Q: What does r2SCAN give for As at an interstitial site in aluminum nitride (charge state q = 0, spin S = 1/2)?
A: The As self-force constant along the softest principal axis is 5.5 eV/Å², the on-site force constant of As along the intermediate principal axis is 26.0 eV/Å² and the maximum principal value of the onsite force-constant tensor Φ_ii of the arsenic atom is 37.5 eV/Å².

Q: What does r²SCAN on HSE06 geometries give for Co on the La site in hexagonal lanthanum oxide (charge 0, spin 2, about Cs symmetry, nucleus: La with 7 O at 2.36 to 2.73 Å, 3.96 Å from the atom with the most spin, mean of 2 alike)?
A: The atomic spin population (Voronoi partitioning) is 0.007 electrons.

Task: estimate the rev-vdW-DF2//r²SCAN+rVV10 result for the reaction N(g) → N(surface) on initially bare Mo(211), after adsorbing 8.3 N per nm² (0.97 nm² cell) (remark: r2SCAN+rVV10 missed its lab check; a rebuilt layer, which a real surface needn't reach; r2SCAN+rVV10's magnetism here may be an artefact).
Answer: average reaction energy from zero to this coverage -6.75 eV

Q: What does harmonic transition-state theory on RPBE//rev-vdW-DF2 give for decomposition of adsorbed SiH(CH3)3 to adsorbed SiH(CH3)2 and adsorbed CH3 on Ir(111) with 7.8 preadsorbed Cl atoms per nm² (lateral cell area: 1.03 nm²) (remark: the saddle has no imaginary mode on a rigid slab; the layer rearranges into a higher form than its reference, and a lower one may exist; the search may have missed a lower arrangement of the layer; the saddle is mainly another motion than the bond's breaking; may be too fast, as any rise to the separated fragments isn't counted)?
A: The log10 of the reactive sticking coefficient at 300 °C, neglecting site blocking by the layer is -41.2.